## aqueous [Sb(NH2OH)(OH)3], seesaw, singlet, ligand bound by 1 amine N, protonated at O on N; ligand, in any protonation state: hydroxylamine
B3LYP-D4/C-PCM with no outer waters results
Sb–N_amine bond distance: 2.630 Å
shortest Sb–O(hydroxo) bond distance: 2.023 Å
longest Sb–O(hydroxide) bond length: 2.070 Å